DFT results

- MgNi11H6 (P-3m1): DFT (PBE) net spin moment 0.0 μ_B/atom
- SrFe2As2 (I4/mmm): r2SCAN meta-GGA net spin moment 0.0 μ_B/atom